First-principles data

With r2SCAN meta-GGA, we obtain for the (100) surface of YCu2Si2 (space group P4/nmm) an E_vac − E_F of 4.26 eV.
Calculations on In5As3Se3 (space group Cm, #8) with r²SCAN+rVV10 yield a modulus of rigidity of 21 GPa and a Young modulus of 52 GPa.
With r2SCAN meta-GGA, we obtain for Ba3RuO7 (space group P4/mbm, #127) a modulus of rigidity of 33 GPa and a Young modulus of 87 GPa.
With Meep, on r²SCAN, we obtain for Cd2Co3O8 (space group C2/m, #12) (gap: own, wavelength: 193, period: 100, width: 30, height: 150) a wire-grid polarisation extinction ratio for 193 nm light of 14.3 dB and a transmission of the wire grid at 193 nm of 25 %.